crystal & space group & method & E$_{f}$ [eV per atom] \\
\hline
Bi$_{2}$Ca & Cmcm, No. 63 & r²SCAN+rVV10 & -0.64 \\
RaAu & P63/mmc & r²SCAN & -0.68 \\
Ca$_{3}$NaSbO$_{6}$ & C2, No. 5 & r²SCAN & -2.49 \\
LiLa$_{2}$O$_{6}$P & C2, No. 5 & r²SCAN+rVV10 & -3.25 \\
CsBrF & Pmma, No. 51 & r²SCAN & -1.93 \\
InBF$_{4}$ & P$\bar{4}$3m, No. 215 & r²SCAN+rVV10 & -2.68 \\
Ag$_{3}$PS$_{4}$ & Cm, No. 8 & r²SCAN & -0.26 \\
Mo3Te2O15 & Cc & r²SCAN & -1.60 \\